Computed values

Task: estimate the G0W0@ωB97X-D3(BJ)//ωB97X-D3(BJ) result for gaseous WHCl (name: chlorohydridotungsten) (remark: not checked against measurements).
Answer: negative of the energy of occupied level 7 relative to vacuum, counted from the highest, degenerate levels grouped 12.4 eV, negative of the energy of occupied level 8 relative to vacuum, counted from the highest, degenerate levels grouped 13.1 eV, negative of the energy of occupied level 9 relative to vacuum, counted from the highest, degenerate levels grouped 13.4 eV and negative of the energy of occupied level 10 relative to vacuum, counted from the highest, degenerate levels grouped 24.4 eV

Q: What does ωB97M-V/SMD//B3LYP-D4 with no outer waters give for Ge(C₆H₅O₃)(OH)₅²⁻ (aq) (octahedral, singlet, ligand bound by 1 phenolic O; ligand, in any protonation state: maltolate)?
A: The bond order (Wiberg) between Ge and the ligand phenolic O is 0.41, the lowest Wiberg index between germanium and a hydroxo ligand is 0.54 and the greatest Wiberg bond index from Ge to a hydroxido ligand is 0.60.

Q: What does HSE06 on r²SCAN geometries give for an O atom (bonded to 4 Zn; 3.78 Å from the defect) at an O vacancy with one H 4.0 Å away (charge -1; as H on metal; the missing O was bonded to 2 Ga and 2 Zn; the metals nearest to the vacant site are Ga at 1.3 Å, Zn at 1.8 Å, Zn at 2.0 Å, Zn at 3.1 Å and Ga at 3.6 Å) in amorphous mixed oxide of indium, gallium and zinc in the atomic proportions 1:3:6 (remark: such values missed their lab check; a learned potential made the glass; metals trap two of the electrons, and in HSE06 such forms are almost never as stable as charge +1; includes a lasting rearrangement of the glass)?
A: The C_Q (e²qQ/h) of ¹⁷O is 1.91 MHz.

Q: What does ωB97M-V/SMD//B3LYP-D4 give for the first transition state in the aqueous oxidation of the Si-Sb bond of SiF3-SbH2 (a cluster model of antimony-doped silicon) by H2O2 (3 further explicit waters, etchant at 1 mol/L, multistep oxidation; at this point: Si-O forms and H transfer)?
A: The Si–Sb(leaving group) Wiberg bond index is 0.93, the IAO charge on the central Si atom is 1.61 e, the leaving Sb atom charge (IAO) is 0.15 e and the Si-O WBO (bond being formed) is 0.41.

Task: estimate the HSE06 result for a manganese interstitial in magnesium aluminium oxide spinel (μi = μi(pure element) for every species) (remark: a lower state may be missing; a hybrid suits this metal reservoir poorly; not checked against measurements).
Answer: formation energy with the Fermi level at midgap 3.00 eV, preferred defect charge q with the electron chemical potential at mid-gap 2 e, E_f(q = +4, EF = E_VBM) -7.00 eV, E_f(q = +3, EF = E_VBM) -6.14 eV, E_f(q = +2, EF = E_VBM) -4.18 eV and E_f(q = +1, EF = E_VBM) 1.36 eV

Task: estimate the HSE06 at r²SCAN's lattice result for a complex of a magnesium substitutional on indium and a silicon substitutional on indium in zinc blende indium monophosphide (Cs-symmetric defect, net charge 0) (remark: further local modes may be missing).
Answer: average Si–P bond length (4 bonds of the defect Si, 64-site supercell, single k-point) 2.312 Å and average Mg–P bond length (4 bonds of the defect Mg, 64-site supercell, single k-point) 2.545 Å

Q: What does ωB97X-D3(BJ) give for the transition state of the gas-phase oxidative addition Pt(CH3)2(CO)2 + CH3OH → PtH(CH3O)(CH3)2(CO)2 (singlet path)?
A: The magnitude of the imaginary vibrational frequency is 1277 cm⁻¹ and the overall charge on the first reactant's atoms by Hirshfeld (stockholder) partitioning is 0.18 e.

Task: estimate the PBEsol result for orthorhombic antipolar HfO₂ (space group No. 61, Pbca) containing titanium on 6.25% of its cation sites (epitaxially strained to the (001) plane of the polar phase at +1% biaxial strain, in its own lowest-energy orientation, single Hf₃₀Ti₂O₆₄ SQS) (remark: not checked against measurements).
Answer: energy relative to the polar orthorhombic Pca2_1 film -15.5 meV per formula unit

Task: estimate the ωB97M-V//r²SCAN+rVV10 result for BCl₃ adsorbed on the clean GaSb(110) surface (intact molecule, surface coverage 0.63 nm^-2) (remark: the same calculation in r2SCAN+rVV10 missed its lab check).
Answer: adsorbate binding energy Eb (more negative = stronger binding) -0.82 eV

Task: estimate the HISS result for an N vacancy near the SiO₂/polar-GaN interfaces (0.7 Å deep in GaN from interface 2, the N-polar (0001̄) face of GaN in contact with SiO₂, coordinated by 3 Ga and 1 Si) (remark: one site in one model; one charge is only metastable; the defect moves or rebonds away from this site; the same calculation in HSE06 missed its lab check).
Answer: +1/0 trap level above the GaN valence band edge 4.85 eV and +1/-1 trap level above the GaN valence band edge 4.07 eV

Task: estimate the r²SCAN+rVV10//PBE0-D3(BJ) result for the gas-phase reaction CHCCHCCO → CHCCHC + CO (remark: not checked against measurements; a species has a lower, rearranged form).
Answer: ΔHr(T = 298 K) 409.9 kJ mol⁻¹

Task: estimate the r²SCAN+rVV10 result for the band of the bend of GeH bonded to three Ge (2 modes per cell) at the reacting site before the step S-H* + MoO2Cl2 → S-MoO2Cl* + HCl on Ge(100)-(2×1), with one SH and one H on each dimer, and every SH on the same side of the row (1.3 nm² cell).
Answer: lower end of the band's harmonic frequency range 540 cm⁻¹ and highest harmonic frequency in the band 556 cm⁻¹

Q: What does r2SCAN give for Ti₅Si₃ (pentatitanium trisilicide) (P6₃/mcm, #193) (Mn₅Si₃-type phase, stretched in the [0001] direction under uniaxial stress conditions) (remark: run without spin, though a magnetic state lies lower at the highest stress; past the first instability in r2SCAN)?
A: The bond length d of the most stretched Ti–Ti pair at a tensile strain of 25% is 3.194 Å and the bond length d of the most stretched Ti–Ti pair at a tensile strain of 27.5% is 3.258 Å.

Q: What does DD-RSH-CAM give for a nitrogen interstitial in inverse spinel dizinc stannate (P4₁22, #91) (remark: a lower state may be missing; a further charge may be stable; a charge may not be stable; this method missed its lab check)?
A: The lowest thermodynamically stable charge state is -1 e.

Q: What does r2SCAN give for a Ga atom (bonded to 4 O; to 5 O without the defect; 2.19 Å from the defect) at an O vacancy (charge 0; the missing O was bonded to 2 Ga and 1 Zn; nearest metals Ga at 1.6 Å, Zn at 1.7 Å, Ga at 2.2 Å, Ga at 2.6 Å and In at 3.3 Å) in amorphous mixed oxide of indium, gallium and zinc in the atomic proportions 1:4:1 (remark: not checked against measurements; a learned potential made the glass; with the core hole its sign may differ)?
A: The initial-state Ga 1s core-level binding energy shift relative to the Ga average in the defect-free film is 0.28 eV and the initial-state ΔBE(Ga 1s) vs. the same atom without the defect is 0.32 eV.

Q: What does r²SCAN + Landauer transport give for substitutional Ti on the Al site of the Σ9(221)[11̄0] symmetric tilt grain boundary in CsCl-type NiAl (with 1.35 solute atoms per square nanometre) (remark: this method missed its lab check on pure metals' clean boundaries; a lower structure may exist; may not be converged)?
A: The increase in resistance-area product over the clean boundary is 0.030 fΩ m², the resistance-area product is 1.15 fΩ m², the R̄ is 54.8 % and the G/A (Landauer) is 0.4788 ×10¹⁵ S/m².